formula  symmetry  case  theory  zinc-67 nuclear quadrupole coupling constant (NQCC) [MHz]  N↑ − N↓ in the atom's Voronoi cell [electrons]
alpha-Al2O3  R-3c  Ge on Al's site next to Zn on Al's site, charge +1, spin 1/2, about C1 symmetry, nucleus: Zn with 6 O at 1.92 to 2.18 Å, part of the defect, 2.08 Å from the atom with the most spin  r²SCAN on HSE06 geometries  -32.2  0.142
wurtzite ZnO  P63mc  Ag on Zn's site next to Si on Zn's site, charge +2, spin 1/2, about C1 symmetry, nucleus: Zn with 4 O at 1.94 to 2.13 Å, 3.39 Å from the atom with the most spin  r²SCAN on HSE06 geometries  20.6  0.007